Calculated properties

Q: What does HSE06 give for hydrogen in an interstitial position neighboring fluorine on the oxygen site (H$_{i}$–F$_{O}$) in rhombohedral LaAlO$_3$ (space group R$\bar{3}$c, No. 167) (most stable configuration of each charge state) (remark: rough, as the host's stress is far from linear; not checked against measurements)?
A: The relaxation volume ΔV$_{rel}$ of the 0 charge state is 9.0 Å3, the slope of the defect formation energy versus biaxial strain in the (001) plane (tensile positive) for charge state 0 is -206 meV/%, the strain derivative of the defect formation energy for uniaxial stress along [100] (tensile strain positive), charge state 0, minimum over defect orientations is -249 meV/% and the highest slope of formation energy vs. tensile strain among defect orientations, uniaxial stress along [100], charge 0 is 74 meV/%.

Task: estimate the r²SCAN + SOC + Boltzmann transport with a constant mean free path result for ScAu$_4$ (space group I4/m, No. 87) (r2SCAN-relaxed structure) (remark: the same calculation in r2SCAN missed its lab check; a component's sign depends on the scattering that is assumed).
Answer: ordinary R$_H$ at 295 K (H ∥ a, low-field limit, negative if electron-like) 4.17 ×10⁻¹⁰ m³/C, low-field ordinary Hall coefficient R$_H$ at 295 K for B ∥ c 0.589 ×10⁻¹⁰ m³/C and orientationally averaged weak-field ordinary Hall coefficient at 295 K 2.98 ×10⁻¹⁰ m³/C

Task: estimate the scalar-relativistic r²SCAN result for a free pair of neutral helium and lanthanum atoms (most stable electronic state found within the spin-unrestricted approach).
Answer: N$_α$ − N$_β$ at R = 1.2 Å 3, N$_α$ − N$_β$ at R = 1.3 Å 3, N$_α$ − N$_β$ at R = 1.4 Å 3, N$_α$ − N$_β$ at R = 1.5 Å 3, N$_α$ − N$_β$ at R = 1.6 Å 3 and N$_α$ − N$_β$ at R = 1.8 Å 3

Task: estimate the scalar-relativistic MP2 result for a free pair of neutral helium and chromium atoms (lowest-lying state found, measured from the free-atom dissociation limit) (remark: not checked against measurements).
Answer: pair potential V(r) at r = 0.7 Å 47.47 eV, pair potential V(r) at r = 0.8 Å 30.57 eV, pair potential V(r) at r = 0.9 Å 19.80 eV, pair potential V(r) at r = 1 Å 12.84 eV, pair potential V(r) at r = 1.1 Å 8.373 eV and pair potential V(r) at r = 1.2 Å 5.543 eV

Q: What does HSE06 ΔSCF on r²SCAN+rVV10 geometries give for an F atom (in C2H5F4W; bonded to W; accepting an H bond from O; one of 3 alike) of the adsorbed product of the step O-WF5* + BEt3 → O-WEtF4* + BEt2F (earlier: WF6 binds at O-H and loses F as HF) on low-cristobalite SiO$_2$ (101) facet terminated by single silanols at 4.9/nm² (adsorbed at a surface density of 0.61 × 10¹⁴ per cm²) (remark: not checked against measurements; the product may have lower forms)?
A: The F 1s CLS vs. W-bonded F in gas-phase WF$_6$ is -2.13 eV.

Q: What does PBE0-D3(BJ)//ωB97X-D3(BJ) give for the gas-phase dissociative electron attachment e⁻ + ZnMe(SH) → ZnMe + SH⁻ (remark: not checked against measurements)?
A: The 0 K thermochemical threshold energy is 1.46 eV.

Q: What does HSE06-D3(BJ) on r²SCAN+rVV10 geometries give for a 180°-twisted HfSe$_2$ bilayer shifted halfway from AbC AcB to AbC BaC stacking (biaxial strain ε = +4%, site order: bottom to top, uppercase = anion) (remark: not checked against measurements; sensitive to the layer spacing, which this method didn't relax)?
A: The relative stacking energy (AbC AcB set to zero) is 23.18 meV per unit cell.

Task: estimate the TASK result for a N3≡Si• dangling bond near the Si$_3$N$_4$/Al$_{0.25}$Ga$_{0.75}$N polar-face interfaces (a-Si$_3$N$_4$/Al$_{0.25}$Ga$_{0.75}$N(000$\bar{1}$) N-face, interface 2, 5.1 Å into the a-Si$_3$N$_4$) (remark: one site in one model; the same calculation in HSE06 missed its lab check).
Answer: +1/0 trap level above the Al$_{0.25}$Ga$_{0.75}$N valence band edge 1.45 eV

Q: What does one-shot HSE06 on r²SCAN+rVV10 orbitals and geometries give for a free-standing (112) film of 8 cation layers cut from tetragonal (P42/nmc) HfO2 (indexed on a 3.6 × 3.6 × 5.2 Å cell, with 1 × (O replaced by 2 Cl) on each face per 36 Å² cell) (remark: not checked against measurements; it may have no barrier to the lower form; only metastable; the k-mesh can miss a band edge)?
A: The electron affinity from the bulk CBM, averaged over both surfaces is 3.92 eV.

Task: estimate the rev-vdW-DF2 result for the reaction Mo(N(CH3)2)2* + H* → Mo(N(CH3)2)* + HN(CH3)2* on Si-terminated Mo3Si(110) (remark: this method missed its lab check; the saddle is only one stage's, and another may be higher; DFT didn't follow the whole path).
Answer: activation barrier with respect to the separately adsorbed reactants 1.18 eV

Task: estimate the scalar-relativistic LDA result for a free pair of neutral tantalum and tungsten atoms (lowest-lying state found, measured from the free-atom dissociation limit) (remark: not checked against measurements).
Answer: pair potential V(r) at r = 1 Å 253.8 eV

Task: estimate the harmonic transition-state theory on RPBE//rev-vdW-DF2 result for CH$_2$CH(ads) → CH$_2$C(ads) + H(ads) on Si-terminated Mo$_5$Si$_3$(110) (remark: the barrier may be too low, as DFT didn't follow the whole path).
Answer: log10 of the forward rate constant in s⁻¹ at 200 °C 5.2, log10 of the forward rate constant in s⁻¹ at 300 °C 6.5, log10 of the forward rate constant in s⁻¹ at 400 °C 7.5 and log₁₀(k_−1/s⁻¹), reverse step, per site with θ = 1 for each reacting adsorbate, T = 300 °C 3.9

Q: What does transition-state theory on ωB97M-V//r²SCAN+rVV10 with a CCSD(T) cluster correction give for the reaction GeH4(g) + Cl* → H* + GeH3Cl(g) (exchange with a surface group; the two bonds swap partners) at a surface Sn atom next to Ge on (2×1) phase of Cl-covered Ge(001) (A = 2.56 nm² per surface cell) (remark: not checked against measurements)?
A: The log rate (base 10, s⁻¹ per free site) with the gas at 1 Torr as the initial state, at 300 °C is -8.9, the log rate (base 10, s⁻¹ per free site) with the gas at 1 Torr as the initial state, at 400 °C is -7.2, the log rate (base 10, s⁻¹ per free site) with the gas at 1 Torr as the initial state, at 500 °C is -5.8, the log₁₀ of the first-order rate constant for reaction from the adsorbed state, in s⁻¹, at 300 °C is -0.8 and the log₁₀ of the first-order rate constant for reaction from the adsorbed state, in s⁻¹, at 400 °C is 1.1.

Q: What does PBE0-D3(BJ) give for the gas-phase reaction Ta(NEtMe)5 → TaH(NEtMe)4 + MeN=CHMe (remark: not checked against measurements)?
A: The ΔH$_{rxn}$ at 298 K is 137.4 kJ mol⁻¹ and the entropy change of the reaction at 298 K and 1 bar is 210 J/(mol K).

Task: estimate the harmonic transition-state theory on r²SCAN+rVV10//rev-vdW-DF2 result for the reaction Co(tmeda)Cl2* + Si* → Co(tmeda)Cl* + SiCl* on Co/Si-terminated CoSi(100) (tmeda: tetramethylethylenediamine) (remark: the same calculation in rev-vdW-DF2 missed its lab check on barriers; the energy of spin polarization is rev-vdW-DF2's; the slab's lower magnetic state isn't used).
Answer: log10(k$_f$/s⁻¹) at 200 °C, per site at unit coverages 8.2, log10(k$_f$/s⁻¹) at 300 °C, per site at unit coverages 9.0 and log10(k$_f$/s⁻¹) at 400 °C, per site at unit coverages 9.6

Q: What does PBEsol ΔSCF on r²SCAN+rVV10 geometries give for a C atom (bonded to O and 2 C) of gaseous 4-methylamino-3-penten-2-one (Hacnac) (isolated molecule)?
A: The vacuum-referenced C 1s core-level binding energy calibrated against one experimental peak is 291.84 eV and the C 1s XPS peak shift in binding energy, referenced to C with 4 bonded H neighbours in CH$_4$ vapour is 1.00 eV.

Task: estimate the harmonic transition-state theory on rev-vdW-DF2 result for the conversion of adsorbed CH$_2$C(C)CH$_2$ and adsorbed oxygen into adsorbed CH$_2$C(C)CH and adsorbed OH on Ru(10$\bar{1}$5) (remark: this method missed its lab check on barriers).
Answer: log10(k$_f$/s⁻¹) at 200 °C, per site at unit coverages -6.6, log10(k$_f$/s⁻¹) at 300 °C, per site at unit coverages -3.2, log10(k$_f$/s⁻¹) at 400 °C, per site at unit coverages -0.8 and log₁₀(k_−1/s⁻¹), reverse step, per site with θ = 1 for each reacting adsorbate, T = 300 °C 4.6

Q: What does LAK on r²SCAN geometries give for an O atom (bonded to 2 Ga and 1 Zn; 1.88 Å from the defect) at interstitial H (charge -1; as a hydroxyl; nearest metals Zn at 2.7 Å, Ga at 2.7 Å, Zn at 2.7 Å, In at 2.8 Å and In at 3.0 Å) in amorphous indium gallium zinc oxide with an atomic ratio of In:Ga:Zn = 4:2:3 (remark: such values missed their lab check; a learned potential made the glass; metals trap two of the electrons, and in HSE06 such forms are almost never as stable as charge +1; includes a lasting rearrangement of the glass)?
A: The ¹⁷O quadrupole coupling C_Q (eQV_zz/h) is 3.99 MHz.

Task: estimate the ωB97M-V//r²SCAN+rVV10 result for the reaction Al(acac)2* + F* + Hacac(g) → Al(acac)3* + HF(g) at a top Al atom (originally bonded to 5 F) on α-AlF3(11-20) (1.39 nm² cell) (remark: not checked against measurements; a state may be metastable).
Answer: reaction energy of ligand uptake 0.19 eV

Q: What does ωB97M-V//ωB97X-D3(BJ) give for the gas-phase dissociative electron attachment e⁻ + CF3CH2CHF2 → CHF2CH2⁻ (as loosely held pieces) + CF3 (parent molecule: 1,1,1,3,3-pentafluoropropane) (remark: not checked against measurements)?
A: The 0 K thermochemical threshold energy is 2.42 eV.

Q: What does ωB97M-V/C-PCM//B3LYP-D4 with no outer waters and a literature proton hydration energy give for the aqueous equilibrium [OsO4] + H2O ⇌ [OsO4(OH)]⁻ + H⁺ (remark: the same calculation in ωB97M-V/SMD missed its lab check)?
A: The ionisation constant pKa at 25 °C is 15.2.

Task: estimate the r2SCAN result for an O atom (bonded to 3 Ga; 3.68 Å from the defect) at interstitial H (charge +1; as a hydroxyl; nearest metals In at 2.5 Å, In at 2.7 Å, In at 2.7 Å, Zn at 2.7 Å and Ga at 2.7 Å) in a-InGaZnO$_4$ obtained at a quenching rate of 3 K ps⁻¹ (remark: such values missed their lab check; a learned potential made the glass).
Answer: ¹⁷O quadrupole coupling C_Q (eQV_zz/h) 6.36 MHz and electric-field-gradient (EFG) asymmetry η 0.17

Task: estimate the rev-vdW-DF2//r²SCAN+rVV10 result for the reaction Al(NMe2)2* + F* → Al vacancy + AlF(NMe2)2(g) at a top Al atom (originally bonded to 4 F and 2 O) on amorphous AlOF (in a rebuilt form of the surface, 1.39 nm² cell) (remark: not checked against measurements; one site of one small amorphous model).
Answer: E$_{des}$(etch product) 5.07 eV

Task: estimate the ωB97M-V/SMD//B3LYP-D4 with no outer waters result for the aqueous conversion of [Ru(HO2)(OH)4(H2O)]⁻ (octahedral, triplet, ligand bound by 1 O, protonated at O) to [Ru(O2)(OH)3(H2O)]⁻ (trigonal bipyramidal, singlet, ligand bound by 1 O) (balanced by liquid water; ligand, in any protonation state: peroxide) (remark: not checked against measurements).
Answer: Gibbs energy change under standard-state conditions at 25 °C 19.7 kJ mol⁻¹